Within r²SCAN+rVV10, Y₅GeBi₄ in No. 87 is found to have a ħω_p of 2.97 eV, an rms band velocity at the Fermi level of 6.31 ×10⁵ m/s, a ρ0λ product of 37.0 ×10⁻¹⁶ Ω m², a lowest free-carrier plasma energy of 2.96 eV, a maximum plasma energy ħω_p of 2.99 eV and a resistivity × MFP along the best axis of 36.6 ×10⁻¹⁶ Ω m². Li₂Mn₃CrO₈ in No. 12 was studied in r²SCAN+U, where its average QTAIM charge of Li equals 0.90 e, its average QTAIM charge of Mn equals 1.94 e, its average QTAIM charge of Cr equals 1.85 e and its average QTAIM charge of O equals -1.18 e.